DFT results

Within PBEsol, Ag2CuAl (P2/m) is found to have a density of states within about 0.4 eV of the Fermi level of 0.289 states/eV per atom.
A neutral Pt vacancy (5-fold site) in Ca2Pt3AgGe4 (P-4m2) (30-atom cell) was studied in r2SCAN, where its density of states within about 0.4 eV of the Fermi level equals 0.425 states/eV per atom.